Computed values

Nb₂Sn₃Ge (space group Fdd2, orthorhombic), +1.2% uniaxial deformation along [001] | r2SCAN+D3(BJ) | density of states within about 0.4 eV of the Fermi energy: 0.491 states/eV per atom
Sn₂Zr₂Se₇Te (space group Pm, monoclinic) | r2SCAN+rVV10 | density of states within about 0.4 eV of the Fermi energy: 0.216 states/eV per atom
NiIrGe₂ (space group P2₁/c, monoclinic), under biaxial strain of -1.5% in the (001) plane | r2SCAN | density of states within about 0.4 eV of the Fermi energy: 0.304 states/eV per atom | E_strained − E_unstrained: 5.122 meV atom⁻¹ | avg. in-plane stress (+ = tension): -3.798 GPa
MnRh₂Al₄ (space group P4/mmm, tetragonal) | r2SCAN+SOC | density of states within about 0.4 eV of the Fermi energy: 0.373 states/eV per atom | largest single-site spin moment (m_max): 3.241 μ_B | maximum absolute site-resolved orbital moment m_orb: 0.021 μ_B
TaMo₂O₈ (space group C2/m, monoclinic) | v2-sregTM | density of states within about 0.4 eV of the Fermi energy: 0.238 states/eV per atom
CrGaBr₂F (space group P4/mmm, tetragonal), alternating spin-up and spin-down (110) planes | PBEsol | density of states within about 0.4 eV of the Fermi energy: 0.356 states/eV per atom | largest single-site spin moment (m_max): 3.470 μ_B | energy relative to the FM-initialized state: 183.6 meV per Cr atom
TaWSSe3 (space group P-3m1), at 8 GPa | HSE06+D3(BJ) | density of states within about 0.4 eV of the Fermi energy: 0.285 states/eV per atom
MnPt₉Au₂ (space group P4/mmm, tetragonal), under biaxial strain of -1.5% in the (100) plane | r2SCAN+SOC | density of states within about 0.4 eV of the Fermi energy: 0.820 states/eV per atom | largest single-site spin moment (m_max): 3.972 μ_B | maximum absolute site-resolved orbital moment m_orb: 0.020 μ_B